First-principles data

CCSD(T)//ωB97X-D3(BJ) predicts that gaseous GeCl(OH) (name: chloro(hydroxo)germanium) (remark: not checked against measurements) has a vertical ionization energy of 10.67 eV, an adiabatic ionization energy of 10.04 eV, a vertical electron affinity of 0.51 eV, an adiabatic electron affinity of 0.76 eV and an anion vertical detachment energy of 1.00 eV. LAK on r²SCAN geometries predicts that a Zn atom (bonded to 4 O; 3.77 Å from the defect) at an O vacancy holding two H (charge 0; as two H on metals; the missing O was bonded to 2 Ga and 1 Zn; nearest metals Zn at 1.9 Å, Ga at 1.9 Å, Ga at 2.1 Å, Ga at 3.0 Å and Ga at 3.1 Å) in amorphous In-Ga-Zn-O (In:Ga:Zn = 1:1:4) (remark: such values missed their lab check; a learned potential made the glass; includes a lasting rearrangement of the glass) has a quadrupole coupling C_Q of ⁶⁷Zn of 26.8 MHz. HSE06 on r²SCAN geometries predicts that an O atom (bonded to 2 In and 1 Zn; 3.09 Å from the defect) at interstitial H (charge -1; as H on metal; nearest metals In at 1.9 Å, In at 1.9 Å, Ga at 2.7 Å, Zn at 3.0 Å and Zn at 3.0 Å) in amorphous In-Ga-Zn-O (In:Ga:Zn = 3:1:1) (remark: such values missed their lab check; a learned potential made the glass; usually not the lowest form at this charge; includes a lasting rearrangement of the glass) has a quadrupole coupling C_Q of ¹⁷O of 2.48 MHz. LDA gives wurtzite GaN with Sc on 25% of the cation sites, with the dopants filling adjacent basal planes in turn (stress-free, Ga36Sc12N48 cell, uniform polarization reversal through the layered hexagonal structure) (remark: the same calculation in r2SCAN+rVV10 missed its lab check; real films switch at far lower fields) an intrinsic coercive field from the path's steepest slope (forward) of 35.6 MV/cm and an intrinsic coercive field from the path's steepest slope (backward) of 35.6 MV/cm. PBE0-D3(BJ)//ωB97X-D3(BJ) predicts that the dissociative attachment process e + CHBrI2 → Br + CHI2⁻ in the gas phase (remark: not checked against measurements) has a thermochemical threshold energy at 0 K of 0.66 eV. r²SCAN ΔSCF on r²SCAN+rVV10 geometries predicts that a Cl atom (bonded to 3 Rh of the surface) of reacted WCl6 (split into Cl5W (on Rh) and Cl (on Rh)) on pristine rhodium (111) substrate (areal coverage of 1.01 per square nanometer) (remark: its lab check passed, but had no case like this; other products may be lower) has a core-level Cl 2p3/2 binding energy (from the Fermi level, calibrated to one measured line) of 198.54 eV. transition-state theory on HSE06-D3(BJ)//r²SCAN+rVV10 predicts that the reaction GeCl4 → GeCl3* + Cl* on Si(100)-(2×1) with two H per dimer, one on each dimer atom (1.18 nm² slab cell, gas phase at 10 Pa) (remark: r2SCAN+rVV10 missed its lab check on sticking probabilities; with estimated vibrations) has a log10 of the rate constant of the reaction from the adsorbed state in s⁻¹ (250 °C) of -10.7. r²SCAN+rVV10 predicts that tricarbonyl(trimethylenemethane)ruthenium adsorbed on a full inhibitor layer of aniline (bound by aniline → C6H6N* + ½ H2; 1.9 per nm²), less one molecule per cell, on clean (0001) surface of ruthenium (surface cell area 1.57 nm²) has a shortest distance from the molecule's C to the surface's Ru of 1.99 Å, a height of the precursor's Ru above the undisturbed layer's top heavy atom of 0.1 Å and a net Bader charge of the adsorbed molecule of -1.45 e. HISS gives a Si DB backed by three C atoms near the interface of SiO2 with the polar faces of 4H-SiC, interface model 3 (0.6 Å into the 4H-SiC from interface 1, the Si face, (0001), of 4H-SiC against SiO2, total charge +1, reaction: Si-H + H on an anion → bare Si + H2) (remark: one path at one site in one model; the same calculation in HSE06 missed its lab check) an energy of the transition state relative to the neutral dangling bond alone, H2 in the gas and a hole at the valence edge of 4H-SiC of -1.45 eV and an energy of the final state relative to the neutral dangling bond alone, H2 in the gas and a hole at the valence edge of 4H-SiC of -1.97 eV. r²SCAN+rVV10//rev-vdW-DF2 predicts that CNH adsorbed on Al/Ni-terminated NiAl(110) precovered with 6.4 CN per nm² (0.94 nm² cell) (remark: the same calculation in rev-vdW-DF2 missed its lab check on clean surfaces; the layer rearranges into a higher form than its reference, and a lower one may exist) has a formation energy (against CH4(g), NH3(g) and H2(g)) of 2.95 eV and a change in adsorption energy from the clean surface (positive if weaker) of 0.83 eV. a collision-limit estimate on ωB97M-V//PBE0-D3(BJ) gives the gas-phase reaction Hf(NMe2)(OH)3 → Hf(NMe2)(OH)2 + OH (remark: not checked against measurements) a log10 of an upper bound on the high-pressure rate constant in s⁻¹ (200 °C) of -42.7, a log10 of an upper bound on the high-pressure rate constant in s⁻¹ (300 °C) of -32.3 and a log10 of an upper bound on the high-pressure rate constant in s⁻¹ (400 °C) of -25.1. PBEsol ΔSCF on r²SCAN+rVV10 geometries gives a surface Hf atom (bonded to 6 O and H; 1.6 Å below the adsorbate-free surface's top heavy atom; one of 2 alike) beside intact adsorbed SiH4 on OH-terminated m-HfO2(-111) (terminal OH: 2.3 nm⁻², bridging OH: 2.3 nm⁻²) (areal coverage of 0.76 per square nanometer) (remark: its lab check passed, but had no case like this; less sure for a transition metal in a compound) a core-level Hf 4f7/2 binding-energy shift (relative to the substrate's own line) of 0.05 eV. HSE06 ΔSCF on r²SCAN+rVV10 geometries gives a surface O atom (bonded to H and 2 Al, and to Ti of the adsorbate; 0.1 Å above the adsorbate-free surface's top heavy atom; one of 2 alike) beside the adsorbed product of the step O-H* + Ti(OiPr)4 → O-Ti(OiPr)3* + iPrOH on hydroxylated α-Al2O3(0001) slab carrying 15.3 bridging OH groups per square nanometer of surface (areal coverage of 0.73 per square nanometer) (remark: its lab check passed, but had no case like this; the product may have lower forms) a core-level O 1s binding energy (from the vacuum level of the adsorbate-free surface, calibrated to one measured line) of 536.01 eV and a core-level O 1s binding-energy shift (relative to the substrate's own line) of 1.86 eV. harmonic transition-state theory on r²SCAN+rVV10//rev-vdW-DF2 predicts that the reaction Si3H8* → SiH3SiH2* + SiH3* on Mo/Si-terminated tetragonal MoSi2(110) (remark: the same calculation in rev-vdW-DF2 missed its lab check on barriers; it probably has a faster way to split) has a log10 of the reaction probability per collision from the gas (300 °C) of 0.0. CCSD(T)//ωB97X-D3(BJ) predicts that the protonolysis reaction WOCl4(g) + N2H4(g) → WO(NH2NH)Cl3(g) + HCl(g) (remark: the same calculation in ωB97M-V missed its lab check on transition metals' reaction enthalpies) has a reaction enthalpy at 298 K of -39.6 kJ/mol. scalar-relativistic Hartree-Fock predicts that a single gas-phase pair of neutral C and Al atoms (lowest-energy state found, with respect to the isolated atoms) (remark: not checked against measurements) has an interaction energy (0.7 Å apart) of 83.84 eV, an interaction energy (0.8 Å apart) of 54.97 eV, an interaction energy (0.9 Å apart) of 37.25 eV, an interaction energy (1 Å apart) of 25.29 eV, an interaction energy (1.1 Å apart) of 16.83 eV and an interaction energy (1.2 Å apart) of 10.81 eV. r²SCAN with HSE06 band edges predicts that C on Y's site in YAG (Y3Al5O12) (Ia-3d) (remark: such peaks were too low in GaN; this method missed its lab check on levels) has an emission peak if radiative (hole capture at charge 0) of 1.22 eV. transition-state theory on rev-vdW-DF2//r²SCAN+rVV10 gives the reaction [C6H5N]H* + Mo(NtBu)2(NMe2)2 → [C6H5N]Mo(NtBu)2(NMe2)* + HNMe2 (Mo(NtBu)2(NMe2)2 = bis(tert-butylimido)bis(dimethylamido)molybdenum) at a full inhibitor layer of aniline (bound by aniline → C6H6N* + ½ H2; 4.5 per nm²), less one molecule per cell, on clean TiN(100) surface (1.78 nm² slab cell, gas phase at 10 Pa) (remark: not checked against measurements; an unconfirmed saddle; with estimated vibrations) a Arrhenius activation energy of the reaction from the adsorbed state (250 °C) of 1.51 eV, a log10 of the rate constant of the reaction from the adsorbed state in s⁻¹ (250 °C) of -6.0 and a log10 of the reaction probability per collision (250 °C) of -23.9. RPBE on r²SCAN geometries gives a titanium substitutional on silicon in tungsten silicide (WSi2) (I4/mmm, No. 139) (remark: not checked against measurements; may not be converged with the cell's size) a solution energy (against bulk Ti and bulk Si) of 0.91 eV. optB88-vdW//rev-vdW-DF2 gives the reaction Mo(NH2)(Cp)* + H* → Mo(NH2)* + CpH* on Mo/N-terminated β-Mo2N(001) (remark: the same calculation in rev-vdW-DF2 missed its lab check; only an estimate, as no saddle converged) an activation barrier from the separately adsorbed reactants of 2.14 eV. HSE06 on r²SCAN geometries gives an H atom (of a hydroxyl; nearest O at 0.981 and 1.88 Å; its O has In at 2.16 Å (which has 6 O), In at 2.17 Å (6 O), Zn at 2.25 Å (5 O)) at interstitial H (charge -1; as a hydroxyl; nearest metals Zn at 2.2 Å, In at 2.5 Å, In at 2.7 Å, Ga at 3.3 Å and Ga at 3.3 Å) in amorphous In-Ga-Zn-O (In:Ga:Zn = 3:1:2) (remark: such values missed their lab check, which had only other elements; a learned potential made the glass; the structure isn't a minimum in HSE06; it may ionize in a larger cell; metals trap two of the electrons, and in HSE06 such forms are almost never as stable as charge +1; includes a lasting rearrangement of the glass) a quadrupole coupling C_Q of ²H of 0.247 MHz and a field-gradient asymmetry η of 0.09. PBEsol on r²SCAN+rVV10 geometries predicts that a free-standing TiO2(101) thin film (rutile, P42/mnm, 6 cation layers) (double-sided adsorption, 1 H2O per side per (2×1) cell of 50 Å²) (remark: the same calculation in r2SCAN+rVV10 missed its lab check) has a surface energy (mean of both faces, relative to the crystal and free H2O at 0 K) of 0.7 J/m² and an energy change from the bare film (per H2O taken up, negative if favorable) of -1.409 eV. optB88-vdW//rev-vdW-DF2 gives the dissociation step *SiF3N(CH3)2 → *N(CH3)2 + *SiF3 on the (100) facet of CoSi terminated by both Co and Si (remark: the same calculation in rev-vdW-DF2 missed its lab check; the saddle is mainly another motion than the bond's breaking) an activation barrier from the adsorbed reactant of 0.59 eV and an energy of the transition state relative to the gas-phase reactant of -0.41 eV. harmonic transition-state theory on rev-vdW-DF2 gives the dissociation of adsorbed CH3CH2OH into adsorbed CH3CHOH and H on F-precovered Ir(111) (11.6 F atoms per nm²) (supercell area of 1.03 nm²) (remark: this method missed its lab check on clean surfaces' barriers; any barrier to entering the layer is left out) a log10 of the reaction probability per collision from the gas (300 °C, if the layer doesn't block it) of 0.0. r²SCAN on HSE06 geometries predicts that the complex formed by a nitrogen substitutional on oxygen and a gallium substitutional on silicon in α-quartz silicon(IV) oxide (P3_221, No. 154) (charge -1, spin 1/2, about C1 symmetry, nucleus: O with 2 Si at 1.61 to 1.63 Å, 2.68 Å from the atom with the most spin) (remark: in a test radical the isotropic part was over 25% off the all-electron value) has an isotropic ¹⁷O hyperfine coupling a of -6.29 MHz and an axial ¹⁷O hyperfine coupling b (A∥ = a + 2b) of -7.15 MHz. r²SCAN-D4//ωB97X-D3(BJ) predicts that the removal of one hydrogen atom from an isolated IrH2F molecule to leave IrHF (remark: not checked against measurements; a ground state's spin is unsure) has a bond dissociation energy at 0 K of 3.23 eV. PBE0-D3(BJ)//ωB97X-D3(BJ) gives the gas-phase reaction between SiH2Cl2 and atomic Cl yielding SiHCl2 and HCl by abstraction a reaction enthalpy at 298 K of -59.3 kJ/mol. r²SCAN + T-matrix and Boltzmann transport gives P on Si's site in beta-Si3N4 (P63/m) (charge -1, P relaxed off the site, like an interstitial beside a vacancy, no free-carrier scattering, 1e20 defects/cm³) (remark: this method missed its lab check on dopants that give free carriers; the defect's scattering is probably a little low; this method makes the pure crystal's conductivity far too high) a mean phonon-defect scattering rate (2 THz) of 0.55 ns⁻¹, a mean phonon-defect scattering rate (3 THz) of 6.8 ns⁻¹, a mean phonon-defect scattering rate (4 THz) of 9.5 ns⁻¹, a mean phonon-defect scattering rate (6 THz) of 120 ns⁻¹, a mean phonon-defect scattering rate (8 THz) of 140 ns⁻¹ and a mean phonon-defect scattering rate (12 THz) of 130 ns⁻¹. harmonic transition-state theory on r²SCAN+rVV10//rev-vdW-DF2 gives transfer of CH2CCH2 from adsorbed Mo(CH2CCH2) to the Mo(321) surface, leaving a Mo adatom (remark: the same calculation in rev-vdW-DF2 missed its lab check on barriers) a log10 of the forward rate constant in s⁻¹ (200 °C) of 2.4, a log10 of the forward rate constant in s⁻¹ (300 °C) of 4.2, a log10 of the forward rate constant in s⁻¹ (400 °C) of 5.4 and a log10 of the backward rate constant in s⁻¹ (300 °C, per site at unit coverages) of 4.1. harmonic transition-state theory on optB88-vdW//rev-vdW-DF2 predicts that the reaction Ni(dmap)* → Ni(CH3N(CH3)CH2C(CH3)O)* + H* on Ni/Si-terminated NiSi(111) (dmap: 1-dimethylamino-2-propoxide) (remark: the same calculation in rev-vdW-DF2 missed its lab check on barriers; the barrier may be too low, as DFT didn't follow the whole path) has a log10 of the forward rate constant in s⁻¹ (200 °C) of -4.7, a log10 of the forward rate constant in s⁻¹ (300 °C) of -1.6, a log10 of the forward rate constant in s⁻¹ (400 °C) of 0.7 and a log10 of the backward rate constant in s⁻¹ (300 °C, per site at unit coverages) of 0.7. HSE06 on r²SCAN geometries gives an O atom (bonded to 3 In and 1 Ga at 1.85 to 2.23 Å) in amorphous In-Ga-Zn oxide (In:Ga:Zn = 10:1:1) (defect-free, quenched sample 4) (remark: such values missed their lab check; a learned potential made the glass) a quadrupole coupling C_Q of ¹⁷O of 2.17 MHz. ωB97M-V//ωB97X-D3(BJ) gives the gas-phase dissociative electron attachment e⁻ + AsH2(OMe) → AsH2⁻ + OCH3 (remark: not checked against measurements) a thermochemical threshold energy at 0 K of 1.58 eV.